First-principles data

With BEEF-vdW, we obtain for Ni incorporated on the Cr sublattice (Ni_Cr) in Cr3Cu2S8Ta (space group No. 166) (1/6 substitution) (remark: not the ground state; doubtful: it includes the strain energy of another functional's geometry) a substitution energy of 1.72 eV. Calculations on Ge2Ti2V (100) (space group No. 127) (film thickness 13.1 Å) with BEEF-vdW yield a work function Φ of 4.20 eV. With r²SCAN, we obtain for a neutral Ta vacancy (Vac_Ta) (next to 4 Ta and 12 V) in AuTa3V8 (space group No. 156) (36-site supercell, all Δμ = 0 relative to the elemental phases) an energy of formation of 6.03 eV. With r²SCAN+rVV10, we obtain for a neutral Co-on-Fe antisite (Co_Fe) in CoFeSb2Ti2 (space group No. 115) (24-atom host supercell) a mean density of states in a window of roughly ±0.4 eV centred on EF of 0.284 states/eV per atom, a spin polarization near the Fermi level of -72.32 %, a total spin moment ms of the cell of 2.998 Bohr magnetons and a maximum local spin moment of 2.068 Bohr magnetons. Calculations on BrHORb2 (010) (space group No. 11) (film thickness 4.4 Å) with r²SCAN+rVV10 yield a calculated smallest direct gap of 3.758 eV. With r²SCAN, we obtain for a neutral Ag vacancy (V_Ag) in Ag2Pt3 (space group No. 166) (supercell size: 35 atoms, chemical potential limit: Pt-rich) an energy of formation of 0.80 eV. Calculations on Nb3W9S16Cl2Te6 (space group P3) (close pair) with HISS (remark: doubtful: it includes the strain energy of another functional's geometry) yield a defect pairing energy (negative when pairing is favourable) of 0.896 eV. With BLYP, we obtain for F6KRh (11-20) (space group No. 166) (film thickness 11.3 Å) a mean density of states in a window of roughly ±0.2 eV centred on EF of 0.842 states/eV per atom, a spin polarization near the Fermi level of -99.99 % and a maximum local spin moment of 1.136 Bohr magnetons. Calculations on a neutral S vacancy (site 2 of 3) in TiPtS3Se (space group Cm) (36-atom cell) with r²SCAN+D3(BJ) yield a calculated largest energy gap near the Fermi level of 0.640 eV and a calculated energy gap between occupied and unoccupied states of 0.640 eV. Calculations on HfSSe3Ta (space group No. 156) with vdW-DF2 yield a mean density of states in a window of roughly ±0.4 eV centred on EF of 0.378 states/eV per atom. Calculations on B incorporated on the N sublattice (B_N) in Z phase (CrNNb) (1/8 substitution) with r²SCAN+SOC yield a mean density of states in a window of roughly ±0.4 eV centred on EF of 0.379 states/eV per atom. With SG4, we obtain for the (001) surface of BiInS3 (space group Pnma) (19.5 Å film) an electron affinity of 4.09 eV. Calculations on Ge incorporated on the B sublattice (Ge_B) in BIn2NP2 (space group No. 156) (1/4 substitution) with LDA (remark: doubtful: it includes the strain energy of another functional's geometry) yield a substitution energy of 0.35 eV. With HSE06, we obtain for Fe3Ge4Mn4Ni (space group No. 44) a calculated Eg of 0.00 eV. Calculations on Pd incorporated on the Ta sublattice (Pd_Ta) in tantalum pentoxide (Ta2O5) (space group No. 65) (dopant: Pd, 12.5%) with MS0 yield a total spin moment ms of the cell of 1 Bohr magnetons and a maximum local spin moment of 0.297 Bohr magnetons. With r²SCAN, we obtain for a neutral Al-on-Cu antisite (6-fold site) in LuCuAl (space group P31m) (27-atom cell, from the pure elements) (remark: doubtful) an energy of formation of 0.52 eV. With r²SCAN, we obtain for Ca3N6YZr2 (010) (space group No. 12) (film thickness 5.0 Å) a surface energy per unit area of 2.45 J m⁻². Calculations on Si incorporated on the Ge sublattice (Si_Ge) (9-fold site) in Ca5Ge3H (space group No. 69) (1/12 substitution) with r²SCAN yield a substitution energy of 0.41 eV. With GGA-PBEsol, we obtain for a (100) surface slab of La2Mg3Pd2 (approximately 14 Å thick, indexed in the unit cell of the ordered structure) a mean density of states in a window of roughly ±0.2 eV centred on EF of 0.729 states/eV per atom. With r²SCAN, we obtain for Sr3Pt4Zn4 (space group C2/m) a cell length a of 6.082 angstrom, a b-axis length of 25.94 angstrom and a cell parameter along the c axis of 4.304 angstrom. Calculations on a neutral Ba vacancy (V_Ba) in Ba2LaO7Ti2 (space group No. 139) (24-atom host supercell) with GGA-PBEsol yield an average nearest-neighbor outward relaxation at the defect site of 0.046 angstrom and a greatest distance moved by any host atom of 0.318 angstrom. Calculations on Ca3Cu3Ga6SiSn2 (space group No. 5) with r²SCAN yield a volume per atom of 19.6 A^3/atom. Calculations on Ge2Ti2W (101) (space group No. 127) (film thickness 12.3 Å) with r²SCAN+SOC yield a work function Φ of 4.02 eV. Calculations on Bi incorporated on the Sn sublattice (Bi_Sn) in Au5Sn (space group No. 155) (1/4 substitution) with LDA yield a mean density of states in a window of roughly ±0.4 eV centred on EF of 0.302 states/eV per atom.